{"compound": "V3O4", "space_group": "Fd-3m", "method": "DFT (r2SCAN)", "swelling on filling with Li [%]": 0.7, "mean voltage on filling with Li [V]": 0.66, "mean binding energy of Li in the voids [eV]": 0.66, "Li atoms taken up per formula unit": 1, "energy above rivals once filled with Li [meV per atom]": 118}